{"compound": "monoclinic SnWO5", "space_group": "Pm, #6", "system": "+2.25% equibiaxial strain in (010)", "method": "DFT (PBE)", "E_strain [meV atom⁻¹]": 10.46, "average of the two in-plane principal stresses (tension taken as positive) [GPa]": 4.985}